DFT results

With r²SCAN, we obtain for Au₄Sn₃Sr₂Zn (P-4m2) an electrons per atom (filled shells, Au 5d) of 9.7, a band centre from the Fermi level (filled shells, Au 5d) of -4.99 eV, an electrons per atom (filled shells, Zn 3d) of 10, a band centre from the Fermi level (filled shells, Zn 3d) of -7.52 eV, an electrons per atom (filled shells, Sn 5s) of 1.6 and a band centre from the Fermi level (filled shells, Sn 5s) of -7.60 eV. With r²SCAN, we obtain for AlF₅Pb (I4/m) an electrons per atom (filled shells, F 2p) of 5.7 and a band centre from the valence band top (filled shells, F 2p) of -2.43 eV. With r2SCAN+U, we obtain for YTi(PO4)2 (C2) an electrons per atom (filled shells, Y 4d) of 1.0, a band centre from the valence band top (filled shells, Y 4d) of -5.57 eV, an electrons per atom (filled shells, Ti 3d) of 2.1, a band centre from the valence band top (filled shells, Ti 3d) of -3.06 eV, an electrons per atom (filled shells, P 3p) of 1.0 and a band centre from the valence band top (filled shells, P 3p) of -7.26 eV. With r²SCAN, we obtain for defect chalcopyrite Al₂HgSe₄ (I-4) an electrons per atom (filled shells, Hg 5d) of 10, a band centre from the valence band top (filled shells, Hg 5d) of -6.02 eV, an electrons per atom (filled shells, Al 3p) of 1.7, an electrons per atom (filled shells, Se 4p) of 4.7 and a band centre from the valence band top (filled shells, Se 4p) of -1.94 eV. Calculations on CsBa2Mn2F11 (I4/mmm) with r2SCAN+U yield an electrons per atom (filled shells, F 2p) of 5.7 and a band centre from the valence band top (filled shells, F 2p) of -3.68 eV. With r²SCAN, we obtain for In₁₁La₅Pd₆ (Cmmm) an electrons per atom (filled shells, In 5s) of 1.1, a band centre from the Fermi level (filled shells, In 5s) of -5.81 eV, an electrons per atom (filled shells, In 5p) of 2.0 and a band centre from the Fermi level (filled shells, In 5p) of -2.74 eV. Calculations on Ir₂PdSc₃Sn₃ (P-62m) with r²SCAN yield an electrons per atom (filled shells, Sn 5s) of 1.4, a band centre from the Fermi level (filled shells, Sn 5s) of -8.25 eV, an electrons per atom (filled shells, Sn 5p) of 3.0 and a band centre from the Fermi level (filled shells, Sn 5p) of -3.43 eV. Calculations on RbAgPuCl5 (C2/c) with r2SCAN+U yield an electrons per atom (filled shells, Rb 4p) of 6.0, a band centre from the valence band top (filled shells, Rb 4p) of -10.03 eV, an electrons per atom (filled shells, Ag 4d) of 9.9, a band centre from the valence band top (filled shells, Ag 4d) of -1.99 eV, an electrons per atom (filled shells, Pu 6d) of 1.8 and an electrons per atom (filled shells, Pu 5f) of 5.2. With r²SCAN, we obtain for Ca₂FeLiN₂ (P4₂/mnm) an electrons per atom (filled shells, Fe 3d) of 6.5, a band centre from the valence band top (filled shells, Fe 3d) of -2.04 eV, an electrons per atom (filled shells, N 2p) of 4.7 and a band centre from the valence band top (filled shells, N 2p) of -2.39 eV. With r²SCAN, we obtain for TiTa2Si6 (C222) an electrons per atom (filled shells, Ti 3d) of 3.2, a band centre from the Fermi level (filled shells, Ti 3d) of -2.16 eV, an electrons per atom (filled shells, Ta 5d) of 4.4, a band centre from the Fermi level (filled shells, Ta 5d) of -3.04 eV, an electrons per atom (filled shells, Si 3p) of 2.7 and a band centre from the Fermi level (filled shells, Si 3p) of -4.39 eV. With r²SCAN, we obtain for BaPt₄Sn₂Sr (P-6m2) an electrons per atom (filled shells, Ba 5p) of 6.0, a band centre from the Fermi level (filled shells, Ba 5p) of -13.63 eV, an electrons per atom (filled shells, Pt 5d) of 9.2, a band centre from the Fermi level (filled shells, Pt 5d) of -3.08 eV, an electrons per atom (filled shells, Sn 5s) of 1.5 and a band centre from the Fermi level (filled shells, Sn 5s) of -8.16 eV. With r2SCAN+rVV10, we obtain for Sr2AgSb2 (C2/m) an electrons per atom (filled shells, Ag 4d) of 9.9, a band centre from the Fermi level (filled shells, Ag 4d) of -5.71 eV, an electrons per atom (filled shells, Sb 5s) of 1.7, a band centre from the Fermi level (filled shells, Sb 5s) of -9.61 eV, an electrons per atom (filled shells, Sb 5p) of 4.5 and a band centre from the Fermi level (filled shells, Sb 5p) of -2.56 eV. With r²SCAN, we obtain for Ba2Pd4CuSb3 (P-4m2) an electrons per atom (filled shells, Ba 5p) of 6.0, a band centre from the Fermi level (filled shells, Ba 5p) of -13.32 eV, an electrons per atom (filled shells, Pd 4d) of 9.4, a band centre from the Fermi level (filled shells, Pd 4d) of -3.03 eV, an electrons per atom (filled shells, Cu 3d) of 9.8 and a band centre from the Fermi level (filled shells, Cu 3d) of -2.10 eV. With r2SCAN+rVV10, we obtain for C₁₄H₁₅BrINO₂ (P-1) an electrons per atom (filled shells, N 2p) of 3.6, a band centre from the valence band top (filled shells, N 2p) of -6.47 eV, an electrons per atom (filled shells, I 5p) of 4.9, a band centre from the valence band top (filled shells, I 5p) of -2.20 eV, an electrons per atom (filled shells, Br 4p) of 5.0 and a band centre from the valence band top (filled shells, Br 4p) of -3.13 eV. With r²SCAN, we obtain for CoGa₂Sc₃ (Pnma) an electrons per atom (filled shells, Ga 4p) of 2.7 and a band centre from the Fermi level (filled shells, Ga 4p) of -2.02 eV. With r²SCAN, we obtain for Co₂Te₅ (C2/c) an electrons per atom (filled shells, Co 3d) of 8.0, a band centre from the Fermi level (filled shells, Co 3d) of -2.05 eV, an electrons per atom (filled shells, Te 5s) of 1.9, a band centre from the Fermi level (filled shells, Te 5s) of -11.87 eV, an electrons per atom (filled shells, Te 5p) of 4.1 and a band centre from the Fermi level (filled shells, Te 5p) of -3.71 eV. With r2SCAN+rVV10, we obtain for Sr2HgUS5 (Cmc21) an electrons per atom (filled shells, Hg 5d) of 9.9, a band centre from the valence band top (filled shells, Hg 5d) of -7.54 eV, an electrons per atom (filled shells, U 6d) of 2.4, an electrons per atom (filled shells, U 5f) of 2.9, a band centre from the valence band top (filled shells, U 5f) of -1.15 eV and an electrons per atom (filled shells, S 3p) of 4.9. With r²SCAN, we obtain for La₃Ni₂Si₂ (Immm) an electrons per atom (filled shells, Si 3p) of 3.1 and a band centre from the Fermi level (filled shells, Si 3p) of -2.16 eV. With r²SCAN, we obtain for As₂NiPdSr (I-4m2) an electrons per atom (filled shells, As 4p) of 3.9 and a band centre from the Fermi level (filled shells, As 4p) of -3.94 eV. With r²SCAN, we obtain for Au₂In₃Sr₂ (C2/m) an electrons per atom (filled shells, Au 5d) of 9.7, a band centre from the Fermi level (filled shells, Au 5d) of -4.85 eV, an electrons per atom (filled shells, In 5s) of 1.4, a band centre from the Fermi level (filled shells, In 5s) of -5.42 eV, an electrons per atom (filled shells, In 5p) of 2.5 and a band centre from the Fermi level (filled shells, In 5p) of -2.62 eV. Calculations on NaAgMoO4 (Pnma) with r²SCAN yield an electrons per atom (filled shells, Ag 4d) of 9.9, a band centre from the valence band top (filled shells, Ag 4d) of -1.52 eV, an electrons per atom (filled shells, Mo 4d) of 3.5, a band centre from the valence band top (filled shells, Mo 4d) of -4.58 eV, an electrons per atom (filled shells, O 2p) of 4.8 and a band centre from the valence band top (filled shells, O 2p) of -2.90 eV. With r²SCAN, we obtain for Cu₂Zn₉Zr₃ (Immm) an electrons per atom (filled shells, Zr 4d) of 3.7, a band centre from the Fermi level (filled shells, Zr 4d) of -1.86 eV, an electrons per atom (filled shells, Cu 3d) of 9.8, a band centre from the Fermi level (filled shells, Cu 3d) of -3.28 eV, an electrons per atom (filled shells, Zn 3d) of 9.9 and a band centre from the Fermi level (filled shells, Zn 3d) of -7.47 eV. With r2SCAN+rVV10, we obtain for Bi₂NPSr₆ (P2₁/c) an electrons per atom (filled shells, Bi 6s) of 1.8, a band centre from the valence band top (filled shells, Bi 6s) of -9.83 eV, an electrons per atom (filled shells, Bi 6p) of 4.9, a band centre from the valence band top (filled shells, Bi 6p) of -1.29 eV, an electrons per atom (filled shells, P 3p) of 5.0 and a band centre from the valence band top (filled shells, P 3p) of -1.13 eV. Calculations on (NH₄)₂CO₃·H₂O (Pnma) with r2SCAN+rVV10 yield an electrons per atom (filled shells, C 2p) of 1.4, a band centre from the valence band top (filled shells, C 2p) of -5.53 eV, an electrons per atom (filled shells, H 1s) of 0.4, a band centre from the valence band top (filled shells, H 1s) of -7.30 eV, an electrons per atom (filled shells, O 2p) of 4.9 and a band centre from the valence band top (filled shells, O 2p) of -3.04 eV. Calculations on Cs₃I₉Y₂ (P6₃/mmc) with r2SCAN+rVV10 yield an electrons per atom (filled shells, Cs 5p) of 6.0, a band centre from the valence band top (filled shells, Cs 5p) of -7.58 eV, an electrons per atom (filled shells, Y 4d) of 1.9, an electrons per atom (filled shells, I 5p) of 5.4 and a band centre from the valence band top (filled shells, I 5p) of -1.36 eV. With r²SCAN, we obtain for CuSiSm (P6₃/mmc) an electrons per atom (filled shells, Sm 5d) of 2.1, a band centre from the Fermi level (filled shells, Sm 5d) of -2.57 eV, an electrons per atom (filled shells, Cu 3d) of 9.7, a band centre from the Fermi level (filled shells, Cu 3d) of -3.49 eV, an electrons per atom (filled shells, Si 3p) of 3.4 and a band centre from the Fermi level (filled shells, Si 3p) of -2.41 eV. Calculations on B₄IrSc (Pbam) with r²SCAN yield an electrons per atom (filled shells, Sc 3d) of 1.8, a band centre from the Fermi level (filled shells, Sc 3d) of -3.94 eV, an electrons per atom (filled shells, Ir 5d) of 7.6, a band centre from the Fermi level (filled shells, Ir 5d) of -4.66 eV, an electrons per atom (filled shells, B 2p) of 2.6 and a band centre from the Fermi level (filled shells, B 2p) of -5.67 eV. With r²SCAN, we obtain for RhTi2Te4 (C2/m) an electrons per atom (filled shells, Te 5p) of 4.3 and a band centre from the Fermi level (filled shells, Te 5p) of -3.60 eV. Calculations on GeLa₆Si₂ (Immm) with r²SCAN yield an electrons per atom (filled shells, Ge 4p) of 2.9, a band centre from the Fermi level (filled shells, Ge 4p) of -1.77 eV, an electrons per atom (filled shells, Si 3p) of 2.8 and a band centre from the Fermi level (filled shells, Si 3p) of -2.17 eV. Calculations on Al₂Gd₃Ni₆ (Im-3m) with r²SCAN yield an electrons per atom (filled shells, Gd 5d) of 2.4, a band centre from the Fermi level (filled shells, Gd 5d) of -2.53 eV, an electrons per atom (filled shells, Gd 4f) of 7.1, a band centre from the Fermi level (filled shells, Gd 4f) of -4.99 eV, an electrons per atom (filled shells, Ni 3d) of 8.9 and a band centre from the Fermi level (filled shells, Ni 3d) of -2.04 eV. Calculations on BaSb₃Sr₃ (P2₁3) with r2SCAN+rVV10 yield an electrons per atom (filled shells, Ba 5p) of 6.0, a band centre from the Fermi level (filled shells, Ba 5p) of -13.03 eV, an electrons per atom (filled shells, Sb 5s) of 1.8, a band centre from the Fermi level (filled shells, Sb 5s) of -7.87 eV, an electrons per atom (filled shells, Sb 5p) of 4.8 and a band centre from the Fermi level (filled shells, Sb 5p) of -0.96 eV. With r²SCAN, we obtain for NbRuCuSn (F-43m) an electrons per atom (filled shells, Nb 4d) of 4.3, a band centre from the valence band top (filled shells, Nb 4d) of -2.63 eV, an electrons per atom (filled shells, Ru 4d) of 7.5, a band centre from the valence band top (filled shells, Ru 4d) of -2.54 eV, an electrons per atom (filled shells, Cu 3d) of 9.7 and a band centre from the valence band top (filled shells, Cu 3d) of -3.32 eV.